Ca₃TiTa₃N₈ [R-3m] / DFT (r2SCAN) / unscreened free-carrier plasma energy ħω_p: 3.09 eV / minimum unscreened plasma energy over polarizations: 2.86 eV / lowest plasmon energy: 1.18 eV / optical transparency window width ΔE above the plasmon: 0.91 eV / percentage of solar radiation absorbed by an opaque slab: 68 % / fraction of daylight transmitted by a 10-nm-thick film: 63 %
V₆IrPt [Pm-3] / DFT (r2SCAN) / unscreened free-carrier plasma energy ħω_p: 3.53 eV / lowest plasmon energy: 11.38 eV / plasmonic quality factor −ε1/ε2 at 633 nm: 0.20 / percentage of solar radiation absorbed by an opaque slab: 33 % / fraction of daylight transmitted by a 10-nm-thick film: 12 % / average imaginary part of the interband relative permittivity (800–2500 nm): 63
LiRh₃Si₂ [P-3m1] / DFT (r2SCAN) / unscreened free-carrier plasma energy ħω_p: 4.81 eV / lowest plasmon energy: 21.40 eV / percentage of solar radiation absorbed by an opaque slab: 49 % / fraction of daylight transmitted by a 10-nm-thick film: 30 % / hyperbolic window width: 0.00 eV / average imaginary part of the interband relative permittivity (800–2500 nm): 20
Mg₂PdAg [P4/mmm] / DFT (r2SCAN) / unscreened free-carrier plasma energy ħω_p: 8.02 eV / lowest plasmon energy: 7.63 eV / plasmonic quality factor −ε1/ε2 at 633 nm: 3.0 / percentage of solar radiation absorbed by an opaque slab: 17 % / fraction of daylight transmitted by a 10-nm-thick film: 48 % / hyperbolic window width: 0.00 eV
SrZn₆Ga₄ [P-6m2] / DFT (r2SCAN) / unscreened free-carrier plasma energy ħω_p: 5.19 eV / minimum unscreened plasma energy over polarizations: 4.98 eV / lowest plasmon energy: 12.75 eV / plasmonic quality factor −ε1/ε2 at 633 nm: 0.61 / percentage of solar radiation absorbed by an opaque slab: 24 % / fraction of daylight transmitted by a 10-nm-thick film: 11 %
Cu3Si [I4/mmm] / DFT (r2SCAN) / unscreened free-carrier plasma energy ħω_p: 8.07 eV / lowest plasmon energy: 18.84 eV / plasmonic quality factor −ε1/ε2 at 633 nm: 0.91 / percentage of solar radiation absorbed by an opaque slab: 26 % / fraction of daylight transmitted by a 10-nm-thick film: 34 % / hyperbolic window width: 0.00 eV
Y2SbS [R-3m] / r2SCAN+rVV10 / unscreened free-carrier plasma energy ħω_p: 4.10 eV / minimum unscreened plasma energy over polarizations: 3.94 eV / lowest plasmon energy: 15.77 eV / percentage of solar radiation absorbed by an opaque slab: 59 % / fraction of daylight transmitted by a 10-nm-thick film: 53 % / hyperbolic window width: 0.00 eV
CaCoSi₂ [P2₁/m] / DFT (r2SCAN) / unscreened free-carrier plasma energy ħω_p: 3.15 eV / minimum unscreened plasma energy over polarizations: 2.29 eV / lowest plasmon energy: 16.47 eV / percentage of solar radiation absorbed by an opaque slab: 52 % / fraction of daylight transmitted by a 10-nm-thick film: 30 % / hyperbolic window width: 0.00 eV
PbTaSe2 [P-6m2] / DFT (r2SCAN) / unscreened free-carrier plasma energy ħω_p: 4.45 eV / minimum unscreened plasma energy over polarizations: 2.58 eV / lowest plasmon energy: 18.27 eV / percentage of solar radiation absorbed by an opaque slab: 53 % / fraction of daylight transmitted by a 10-nm-thick film: 44 % / hyperbolic window width: 0.39 eV
PtAuInTe₃ [Cmcm] / r2SCAN+rVV10 / unscreened free-carrier plasma energy ħω_p: 4.06 eV / minimum unscreened plasma energy over polarizations: 3.54 eV / lowest plasmon energy: 15.74 eV / plasmonic quality factor −ε1/ε2 at 633 nm: 0.36 / percentage of solar radiation absorbed by an opaque slab: 36 % / fraction of daylight transmitted by a 10-nm-thick film: 22 %
Pd₈Se₂S [C2/m] / DFT (r2SCAN) / unscreened free-carrier plasma energy ħω_p: 3.01 eV / minimum unscreened plasma energy over polarizations: 2.04 eV / plasmonic quality factor −ε1/ε2 at 633 nm: 0.10 / percentage of solar radiation absorbed by an opaque slab: 42 % / fraction of daylight transmitted by a 10-nm-thick film: 25 % / hyperbolic window width: 0.00 eV
LaNiIn [C2/m] / DFT (r2SCAN) / unscreened free-carrier plasma energy ħω_p: 3.07 eV / minimum unscreened plasma energy over polarizations: 2.73 eV / lowest plasmon energy: 12.08 eV / percentage of solar radiation absorbed by an opaque slab: 45 % / fraction of daylight transmitted by a 10-nm-thick film: 25 % / hyperbolic window width: 0.00 eV
CuSnSb₂ [I-42d] / r2SCAN+rVV10 / unscreened free-carrier plasma energy ħω_p: 4.27 eV / minimum unscreened plasma energy over polarizations: 4.22 eV / lowest plasmon energy: 14.05 eV / percentage of solar radiation absorbed by an opaque slab: 53 % / fraction of daylight transmitted by a 10-nm-thick film: 42 % / hyperbolic window width: 0.00 eV
RhPt₃Zn [Cmcm] / DFT (r2SCAN) / unscreened free-carrier plasma energy ħω_p: 4.31 eV / minimum unscreened plasma energy over polarizations: 2.73 eV / plasmonic quality factor −ε1/ε2 at 633 nm: 0.40 / percentage of solar radiation absorbed by an opaque slab: 29 % / fraction of daylight transmitted by a 10-nm-thick film: 14 % / hyperbolic window width: 0.00 eV
Mg5Pd4Zn [P4/mmm] / DFT (r2SCAN) / unscreened free-carrier plasma energy ħω_p: 6.52 eV / minimum unscreened plasma energy over polarizations: 5.81 eV / lowest plasmon energy: 7.52 eV / plasmonic quality factor −ε1/ε2 at 633 nm: 1.3 / percentage of solar radiation absorbed by an opaque slab: 22 % / fraction of daylight transmitted by a 10-nm-thick film: 33 %
D024 TiPt₃ / DFT (r2SCAN) / unscreened free-carrier plasma energy ħω_p: 1.66 eV / minimum unscreened plasma energy over polarizations: 1.52 eV / percentage of solar radiation absorbed by an opaque slab: 39 % / fraction of daylight transmitted by a 10-nm-thick film: 9 % / hyperbolic window width: 0.00 eV / average imaginary part of the interband relative permittivity (800–2500 nm): 37
Y₅Au₂Sn [I4/mcm] / DFT (r2SCAN) / unscreened free-carrier plasma energy ħω_p: 2.25 eV / minimum unscreened plasma energy over polarizations: 2.02 eV / lowest plasmon energy: 12.43 eV / plasmonic quality factor −ε1/ε2 at 633 nm: 0.29 / percentage of solar radiation absorbed by an opaque slab: 46 % / fraction of daylight transmitted by a 10-nm-thick film: 39 %
MgTiPt₂ [P4/mmm] / DFT (r2SCAN) / unscreened free-carrier plasma energy ħω_p: 4.49 eV / minimum unscreened plasma energy over polarizations: 4.26 eV / lowest plasmon energy: 10.97 eV / plasmonic quality factor −ε1/ε2 at 633 nm: 0.42 / percentage of solar radiation absorbed by an opaque slab: 37 % / fraction of daylight transmitted by a 10-nm-thick film: 26 %
CsHg₃F₉ [P6/mmm] / DFT (r2SCAN) / unscreened free-carrier plasma energy ħω_p: 2.82 eV / minimum unscreened plasma energy over polarizations: 2.40 eV / lowest plasmon energy: 2.37 eV / optical transparency window width ΔE above the plasmon: 2.38 eV / percentage of solar radiation absorbed by an opaque slab: 52 % / fraction of daylight transmitted by a 10-nm-thick film: 96 %
Pt₂AuAl [P4/mmm] / DFT (r2SCAN) / unscreened free-carrier plasma energy ħω_p: 7.12 eV / minimum unscreened plasma energy over polarizations: 6.61 eV / lowest plasmon energy: 16.90 eV / plasmonic quality factor −ε1/ε2 at 633 nm: 0.59 / percentage of solar radiation absorbed by an opaque slab: 32 % / fraction of daylight transmitted by a 10-nm-thick film: 30 %
Fe₂CoAuN [P4/mmm] / DFT (r2SCAN) / unscreened free-carrier plasma energy ħω_p: 3.62 eV / minimum unscreened plasma energy over polarizations: 3.48 eV / lowest plasmon energy: 10.61 eV / percentage of solar radiation absorbed by an opaque slab: 48 % / fraction of daylight transmitted by a 10-nm-thick film: 27 % / hyperbolic window width: 0.00 eV
Ca5Mg4In [P4/mmm] / DFT (r2SCAN) / unscreened free-carrier plasma energy ħω_p: 5.14 eV / minimum unscreened plasma energy over polarizations: 4.74 eV / lowest plasmon energy: 9.92 eV / plasmonic quality factor −ε1/ε2 at 633 nm: 0.75 / percentage of solar radiation absorbed by an opaque slab: 31 % / fraction of daylight transmitted by a 10-nm-thick film: 40 %
Fe4NiPt4 [I4/mmm] / DFT (r2SCAN) / unscreened free-carrier plasma energy ħω_p: 5.32 eV / plasmonic quality factor −ε1/ε2 at 633 nm: 0.10 / percentage of solar radiation absorbed by an opaque slab: 36 % / fraction of daylight transmitted by a 10-nm-thick film: 16 % / hyperbolic window width: 0.00 eV / average imaginary part of the interband relative permittivity (800–2500 nm): 36
Ca₂ZrNbN₄ [P2/m] / DFT (r2SCAN) / unscreened free-carrier plasma energy ħω_p: 4.06 eV / minimum unscreened plasma energy over polarizations: 3.69 eV / lowest plasmon energy: 1.53 eV / optical transparency window width ΔE above the plasmon: 0.78 eV / percentage of solar radiation absorbed by an opaque slab: 62 % / fraction of daylight transmitted by a 10-nm-thick film: 78 %